DFT results

C54 titanium disilicide (Fddd, #70), structure optimized with r2SCAN, axes chosen so that c > b > a by r2SCAN + Boltzmann transport with a constant relaxation time (remark: this method missed its lab check on Hall coefficients for a constant mean free path; the mean Hall coefficient's sign depends on the scattering that is assumed) → ordinary weak-field Hall coefficient at 295 K (negative if electron-like) (field along a) -0.031 ×10⁻¹⁰ m³/C, ordinary weak-field Hall coefficient at 295 K (negative if electron-like) (field along b) -1.29 ×10⁻¹⁰ m³/C, ordinary weak-field Hall coefficient at 295 K (negative if electron-like) (field along c) -0.672 ×10⁻¹⁰ m³/C, ordinary weak-field Hall coefficient at 295 K (negative if electron-like) (averaged over directions) -0.666 ×10⁻¹⁰ m³/C
LaIr4B4 (P42/n), r2SCAN structure by r²SCAN → ballistic conductance per area (across the (001) plane) 0.373 ×10¹⁵ S/m², ballistic conductance per area (across the (100) plane) 0.167 ×10¹⁵ S/m², ballistic conductance per area (across the (110) plane) 0.172 ×10¹⁵ S/m², ballistic conductance per area (across the (101) plane) 0.345 ×10¹⁵ S/m², ballistic conductance per area (across the (111) plane) 0.323 ×10¹⁵ S/m²
CsCl-type LuPd (Pm$\bar{3}$m, #221) by RPBE (remark: not checked against measurements) → Fermi surface area summed over both spins 35.1 Å⁻², mean Fermi velocity 8.07 ×10⁵ m/s, density of states at the Fermi level 0.581 states/(eV atom)
gaseous WHF3⁺, doublet, cation of: trifluorohydridotungsten by ωB97X-D3(BJ) → Hirshfeld charge on the W atom 1.17 e, Hirshfeld charge on the H atom 0.03 e, least positive Hirshfeld charge on one F atom -0.08 e, most positive Hirshfeld charge on one F atom -0.06 e, Hirshfeld spin population on the W atom 0.84, Hirshfeld spin population on the H atom 0.01
clean Mo(110) single-crystal surface, ordered monolayer of the carboxylic acid C7H6O2 (R-COOH → RCOO* + ½ H2, R = phenyl), coverage 3.58 molecules nm⁻², 1 per surface cell by rev-vdW-DF2 (remark: a carboxylate has bent over, and binds through its carbon too) → mean number of bonds to the surface 8 per molecule, mean bond length from the molecule's O to the surface's Mo 2.22 Å, mean bond length from the molecule's C to the surface's Mo 2.51 Å
wurtzite GaN with Sc on 16.7% of the cation sites, with the dopants filling adjacent basal planes in turn, stress-free, Ga40Sc8N48 cell, uniform polarization reversal through the layered hexagonal structure by HSE06 on r2SCAN+rVV10 geometries (remark: not checked against measurements) → switching barrier 366.1 meV per formula unit
amorphous phase of SiO$_{2}$, one Ar atom, solute at rest in its lowest-energy site in one amorphous cell, centred 3.12 Å from the nearest atom of the solute-free host, minimum solute–host separation r(Ar–O) = 3.15 Å by r2SCAN+rVV10 (remark: a learned potential made the glass) → harmonic wavenumber of the guest with the glass held still (highest mode) 90 cm-1, harmonic wavenumber of the guest with the glass held still (2nd highest mode) 70 cm-1
H$_{2}$ adsorbed at the bare (111) facet of Cu$_{2}$O, associative (non-dissociative) adsorption at 0.81 nm⁻² by ωB97M-V//r2SCAN+rVV10 (remark: distant slab atoms move, so it may depend on the cell's size; the surface is metastable, as it has a lower form) → adsorption energy (negative if bound) -0.47 eV
gas-phase dissociative electron attachment e⁻ + BMe2(OH2) → BMe2⁻ + H2O by B2GP-PLYP-D3(BJ)//ωB97X-D3(BJ) (remark: not checked against measurements) → thermochemical threshold energy at 0 K 0.19 eV
indium gallium zinc oxide (ZnInGaO$_{4}$) (R3m, #160), Rh on the In site (RhIn) by r²SCAN → Bader charge of the Rh atom (defect charge +2) 1.83 e, Bader charge of the Rh atom (defect charge +1) 1.66 e, Bader charge of the Rh atom (defect charge 0) 1.38 e
amorphous indium gallium zinc oxide with an atomic ratio of In:Ga:Zn = 2:1:3, O atom (of a hydroxyl; neighbours In at 2.17 Å (which has 6 O), In at 2.28 Å (6 O), In at 2.46 Å (4 O); H at 1.051 Å; 1.05 Å from the defect) at interstitial H (charge -1; as a hydroxyl; nearest metals Zn at 2.4 Å, Zn at 2.5 Å, In at 2.6 Å, In at 2.6 Å and In at 2.7 Å) by r²SCAN (remark: not checked against measurements; a learned potential made the glass; metals trap two of the electrons, and in HSE06 such forms are almost never as stable as charge +1; includes a lasting rearrangement of the glass; without the cell's charged background, about 0.2 eV higher per unit of positive charge; with the core hole its sign may differ) → initial-state O 1s binding-energy shift (relative to its element's mean in the defect-free film) 0.24 eV, initial-state O 1s binding-energy shift (relative to the same atom without the defect) -0.24 eV
bare m-HfO$_{2}$($\bar{1}$11) surface, Ti atom (bonded to 4 Cl, and to O of the surface) of intact adsorbed TiCl4, areal coverage of 0.76 per square nanometer by PBEsol ΔSCF on r2SCAN+rVV10 geometries (remark: not checked against measurements; less sure, as electrons probably drifted into a level that the hole pulls down; less sure for a transition metal in a compound) → core-level Ti 2p3/2 binding-energy shift (relative to Ti bonded to 4 Cl in gaseous TiCl4) -1.57 eV
uncovered (111) face of CoSi$_{2}$ with a terminal silicon–cobalt–silicon trilayer, C atom (bonded to 2 H, C and Al, and to Co of the surface) of intact adsorbed AlEt3, areal coverage of 0.91 per square nanometer by r2SCAN ΔSCF on r2SCAN+rVV10 geometries (remark: not checked against measurements; at best metastable, as a reacted form is lower) → core-level C 1s binding-energy shift (relative to C bonded to 2 H, C and Al in gaseous AlEt3, after adding the adsorbate-free surface's work function) -0.15 eV, initial-state part of the C 1s shift (relative to C bonded to 2 H, C and Al in gaseous AlEt3, after adding the adsorbate-free surface's work function) 2.69 eV, final-state (screening) part of the C 1s shift (relative to C bonded to 2 H, C and Al in gaseous AlEt3, after adding the adsorbate-free surface's work function) -2.84 eV
SiMe3(NEt2) adsorbed on β-Si3N4(0001) with 6.0 NH2 and 6.0 NH per nm², associative (non-dissociative) adsorption at 0.67 nm⁻² by RPBE-D3//r2SCAN+rVV10 (remark: not checked against measurements) → adsorption energy (negative if bound) -0.64 eV
an N vacancy with added H near the interface of pseudomorphic Al0.25Ga0.75N on GaN(0001), 1.6 Å into the GaN from interface 1, the Ga face, (0001), of GaN against Al0.25Ga0.75N by HISS (remark: one site in one model; a metastable level in HSE06; its depth differs with its charge; the same calculation in HSE06 missed its lab check) → transition level above valence band of GaN (+1/0) 2.52 eV
C (Fd-3m), Cl on C's site, charge -2, spin 1/2, about Cs symmetry, nucleus: C with 4 C at 1.53 to 1.55 Å, 2.34 Å from the atom with the most spin, mean of 2 alike by HSE → isotropic ¹³C hyperfine coupling a 37.4 MHz, axial ¹³C hyperfine coupling b (A∥ = a + 2b) 2.54 MHz, net spin on the atom (in its Voronoi cell) 0.028 electrons, net s spin on the atom (in its PAW sphere) 0.005 electrons, net p spin on the atom (in its PAW sphere) 0.011 electrons
CaPdSi (P2$_{1}$/c, #14), r²SCAN geometry, b < a < c setting by HSE06 + Boltzmann transport with a constant mean free path (remark: not checked against measurements) → transverse orbital magnetoresistance Δρ/ρ (averaged over three axes, with field times mean free path at 100 T nm) 1.6 %, transverse orbital magnetoresistance Δρ/ρ (averaged over three axes, with field times mean free path at 1000 T nm) 46 %, longitudinal orbital magnetoresistance Δρ/ρ (averaged over three axes, with field times mean free path at 100 T nm) 0.76 %, longitudinal orbital magnetoresistance Δρ/ρ (averaged over three axes, with field times mean free path at 1000 T nm) 16 %
ligand substitution in aqueous medium ([WO(O$_{2}$)(OH)$_{2}$(H$_{2}$O)$_{2}$] + H$_{2}$O$_{2}$ ⇄ [WO(O$_{2}$)$_{2}$(H$_{2}$O)$_{2}$] + 2 H$_{2}$O), ligand, in any protonation state: peroxide by r2SCAN-D4/SMD//B3LYP-D4 with 12 explicit outer waters (remark: not checked against measurements, and ωB97M-V/SMD's mean absolute error on binding constants is 1.8 log units) → log10 of the equilibrium constant at 25 °C 4.3
prereaction complex for the ligand exchange TiF$_{4}$(g) + AlH(CH$_{3}$)$_{2}$(g) → TiHF$_{3}$(g) + Al(CH$_{3}$)$_{2}$F(g), 2S+1 = 1 by ωB97M-V//ωB97X-D3(BJ) (remark: not checked against measurements) → enthalpy at 298 K relative to the separated reactants -56.9 kJ/mol
(100)-(2×1) Si$_{0.5}$Ge$_{0.5}$ with a single H on each dimer atom, having adsorbed 3.3 HF per nm², removal of one surface atom as GeH2(g), periodic surface cell, 1.23 nm² in area by HSE06//r2SCAN+rVV10 (remark: not checked against measurements; a rebuilt layer, which a real surface needn't reach; an upper bound; one random arrangement of the alloy) → removal energy (at the easiest site found, with any ligands taken from the surface) 2.72 eV
hydrogen interstitial (H_i) in a-In-Ga-Zn-O with In:Ga:Zn = 5:1:6, sample #1, 162 atoms by HISS + transition-state theory with r2SCAN prefactors (remark: a learned potential made the glass; the activation energy is too high, to judge by measurements; the highest saddle's energy is only estimated) → activation energy of the defect's diffusivity (charge +1, 100 to 400 °C) 1.08 eV, log10 of the diffusivity's Arrhenius prefactor in cm²/s (charge +1, 100 to 400 °C) -1.4
amorphous Al$_{2}$O$_{3}$ with 7.2×10¹⁴ OH/cm², MoCl5 adsorbed on a full inhibitor layer of pyrrole (bound by pyrrole + OH* → C4H4N* + H2O; 2.7 per nm²), less one molecule per cell,, 1.11 nm² of surface per supercell by transition-state theory on rev-vdW-DF2//r2SCAN+rVV10 (remark: not checked against measurements; one patch of a glass that a learned potential made; the slab has a lower form; with estimated vibrations) → Arrhenius activation energy of molecular desorption (400 °C) 1.47 eV, log10 of the rate constant of molecular desorption in s⁻¹ (250 °C) 3.5, log10 of the rate constant of molecular desorption in s⁻¹ (400 °C) 6.7, log10 of the rate constant of molecular desorption in s⁻¹ (550 °C) 8.7
dititanium nitride (Ti$_{2}$N) (P4$_{2}$/mnm, #136), O$_{\mathrm{i}}$ migration, least favorable direction for diffusion, contained in the (001) plane by RPBE + harmonic transition-state theory on rescaled r2SCAN geometries and vibrations (remark: not checked against measurements; one saddle of the network is mostly a move of host atoms, with an assumed prefactor) → log10 of the diffusivity in m²/s (100 °C) -42.6, log10 of the diffusivity in m²/s (400 °C) -26.4, log10 of the diffusivity in m²/s (800 °C) -19.0, activation energy of diffusion (Arrhenius slope at 400 °C) 2.68 eV, log10 of the diffusion prefactor D0 in m²/s (400 °C) -6.4
diffusion of the interstitial H in bulk Al3Sc by RPBE (remark: the same calculation in r2SCAN missed its lab check) → migration barrier 0.14 eV
SiCl$_{3}$F(a) → SiCl$_{3}$(a) + F(a) on the Si-terminated (112) face of the tetragonal polymorph of MoSi$_{2}$ by harmonic transition-state theory on r2SCAN+rVV10//rev-vdW-DF2 (remark: the same calculation in rev-vdW-DF2 missed its lab check on barriers) → log10 of the forward rate constant in s⁻¹ (200 °C) -0.3, log10 of the forward rate constant in s⁻¹ (300 °C) 1.9, log10 of the forward rate constant in s⁻¹ (400 °C) 3.4, log10 of the backward rate constant in s⁻¹ (300 °C, per site at unit coverages) -9.3, log10 of the reaction probability per collision from the gas (300 °C) -11.1
Al-doped monoclinic ZrO$_{2}$ (P21/c) with Al on 18.8% of cation sites and charge-compensating vacancies on 4.69% of O sites, zero pressure, one Zr$_{26}$Al$_{6}$O$_{61}$ SQS by r2SCAN+rVV10 (remark: not checked against measurements) → Hill bulk modulus 180 GPa, Hill shear modulus 79 GPa
an adlayer of atomic N on Ru/Si-terminated CsCl-type RuSi(110), 0.97 nm² cell by RPBE//rev-vdW-DF2 (remark: not checked against measurements) → mean formation energy per adsorbate (1.0 per nm², against N2(g)) 0.44 eV
gas-phase reaction SnCl3(hmds) → SnCl3 + hmds, hmds: bis(trimethylsilyl)amido by a collision-limit estimate on CCSD(T)//PBE0-D3(BJ) (remark: not checked against measurements) → log10 of an upper bound on the high-pressure rate constant in s⁻¹ (200 °C) -16.5, log10 of an upper bound on the high-pressure rate constant in s⁻¹ (300 °C) -10.0, log10 of an upper bound on the high-pressure rate constant in s⁻¹ (400 °C) -5.4
an O vacancy near the interface of Al2O3 on GaN(0001), 1.1 Å into the amorphous Al2O3 from interface 1, the Ga face, (0001), of GaN against Al2O3, total charge 0, reaction: the O vacancy + H2 → 2 H on its cations by RPBE (remark: one path at one site in one model; not checked against measurements) → forward barrier 0.44 eV, reverse barrier 1.43 eV, reaction energy (final less initial state) -0.99 eV
elementary step BH$_{3}$* + * → BH$_{2}$* + H* on Ru(10$\bar{1}$1) by rev-vdW-DF2 (remark: not checked against measurements) → reaction energy (each species adsorbed separately) -0.38 eV
Si vacancy with added 2 H near the interface of Si3N4 on Si(001), 3.8 Å from interface 1 on the Si side by r²SCAN (remark: one site in one model; the same calculation in HSE06 missed its lab check) → transition level above valence band of Si (+1/0) 0.17 eV, transition level above valence band of Si (0/-1) 0.57 eV
polar orthorhombic (Pca21) ZrO2 with Y on 6.25% of the cation sites and compensating vacancies on 1.56% of the O sites, (111) film at -1% biaxial strain, one quasi-random Zr30Y2O63 cell, uniform polarization reversal with the polar and spacer layers swapping roles by HSE06 on r2SCAN+rVV10 geometries → computed band gap (at the transition state) 5.11 eV